Formula	Space group	Case	Theory	Static dielectric constant
ordered Sn₀.₇₅Si₀.₂₅C	P4̄3m	(001)-plane biaxial strain: -0.75%	PBEsol	13.1